Computed values

Compound	System	Method	Remark	Result
gaseous GaMe(NH2)2	name: diamido(methyl)gallium	binary-encounter-Bethe (BEB) theory on G0W0 levels//ωB97X-D3(BJ)	not checked against measurements	total electron-impact ionization cross section at 10 eV 0.132 Å²; total electron-impact ionization cross section at 12 eV 0.765 Å²; total electron-impact ionization cross section at 15 eV 2.01 Å²; total electron-impact ionization cross section at 20 eV 4.61 Å²; total electron-impact ionization cross section at 30 eV 8.22 Å²; total electron-impact ionization cross section at 50 eV 11.3 Å²
gaseous AlH2(NiPr2)	name: (diisopropylamido)dihydridoaluminium	binary-encounter-Bethe (BEB) theory on G0W0 levels//ωB97X-D3(BJ)	not checked against measurements	total electron-impact ionization cross section at 10 eV 0.257 Å²; total electron-impact ionization cross section at 12 eV 0.854 Å²; total electron-impact ionization cross section at 15 eV 3.33 Å²; total electron-impact ionization cross section at 20 eV 8.97 Å²; total electron-impact ionization cross section at 30 eV 16.9 Å²; total electron-impact ionization cross section at 50 eV 22.9 Å²
gaseous InMe3(py)	name: trimethyl(pyridine)indium	binary-encounter-Bethe (BEB) theory on G0W0 levels//ωB97X-D3(BJ)	not checked against measurements	total electron-impact ionization cross section at 10 eV 0.621 Å²; total electron-impact ionization cross section at 12 eV 1.82 Å²; total electron-impact ionization cross section at 15 eV 4.99 Å²; total electron-impact ionization cross section at 20 eV 11.0 Å²; total electron-impact ionization cross section at 30 eV 19.8 Å²; total electron-impact ionization cross section at 50 eV 27.0 Å²
gaseous SeEt2	name: diethylselenium	binary-encounter-Bethe (BEB) theory on G0W0 levels//ωB97X-D3(BJ)	not checked against measurements	total electron-impact ionization cross section at 10 eV 0.539 Å²; total electron-impact ionization cross section at 12 eV 1.35 Å²; total electron-impact ionization cross section at 15 eV 3.23 Å²; total electron-impact ionization cross section at 20 eV 7.13 Å²; total electron-impact ionization cross section at 30 eV 12.5 Å²; total electron-impact ionization cross section at 50 eV 16.5 Å²
gaseous IrO2I2	name: diiododioxoiridium	binary-encounter-Bethe (BEB) theory on G0W0 levels//ωB97X-D3(BJ)	not checked against measurements	total electron-impact ionization cross section at 10 eV 0.107 Å²; total electron-impact ionization cross section at 12 eV 1.27 Å²; total electron-impact ionization cross section at 15 eV 3.86 Å²; total electron-impact ionization cross section at 20 eV 8.15 Å²; total electron-impact ionization cross section at 30 eV 13.7 Å²; total electron-impact ionization cross section at 50 eV 17.7 Å²
gaseous Rh(hfac)(CO)	name: carbonyl(hexafluoroacetylacetonato)rhodium	binary-encounter-Bethe (BEB) theory on Hartree-Fock orbitals with an ωB97M-V threshold	not checked against measurements	total electron-impact ionization cross section at 10 eV 0.155 Å²; total electron-impact ionization cross section at 12 eV 0.617 Å²; total electron-impact ionization cross section at 15 eV 1.75 Å²; total electron-impact ionization cross section at 20 eV 4.28 Å²
gaseous GaCl2(NEtMe)	name: dichloro(ethylmethylamido)gallium	binary-encounter-Bethe (BEB) theory on G0W0 levels//ωB97X-D3(BJ)	not checked against measurements	total electron-impact ionization cross section at 10 eV 0.131 Å²; total electron-impact ionization cross section at 12 eV 0.477 Å²; total electron-impact ionization cross section at 15 eV 2.64 Å²; total electron-impact ionization cross section at 20 eV 7.33 Å²; total electron-impact ionization cross section at 30 eV 13.9 Å²; total electron-impact ionization cross section at 50 eV 19.1 Å²
gaseous TiH2Cl	name: chlorodihydridotitanium	binary-encounter-Bethe (BEB) theory on G0W0 levels//ωB97X-D3(BJ)	not checked against measurements	total electron-impact ionization cross section at 10 eV 0.0267 Å²; total electron-impact ionization cross section at 12 eV 0.253 Å²; total electron-impact ionization cross section at 15 eV 1.61 Å²; total electron-impact ionization cross section at 20 eV 3.71 Å²; total electron-impact ionization cross section at 30 eV 6.20 Å²; total electron-impact ionization cross section at 50 eV 7.95 Å²